DFT results

| Crystal | Case | Theory | Remark | ¹⁷O QCC (C_Q) [MHz] | Asymmetry η_Q of the quadrupole coupling tensor |
|---|---|---|---|---|---|
| amorphous InGaZnO4 of low density (5.24 g/cm³) | O atom (bonded to 1 In, 1 Ga and 2 Zn at 1.88 to 2.48 Å), defect-free, quenched sample 6 | r2SCAN meta-GGA | such values missed their lab check; a learned potential made the glass; the sign means little, as η is near 1 | 3.57 | 0.92 |